DFT (r2SCAN) predicts that Ta6Mo (I4/mmm) has a mean Bader basin volume V_Bader of Ta of 17.6 Å3 and a mean Bader basin volume V_Bader of Mo of 18.1 Å3.
DFT (r2SCAN) gives Tb2Te4O11 (C2/c) a mean Bader basin volume V_Bader of Tb of 13.3 Å3, a mean Bader basin volume V_Bader of Te of 17.5 Å3 and a mean Bader basin volume V_Bader of O of 13.8 Å3.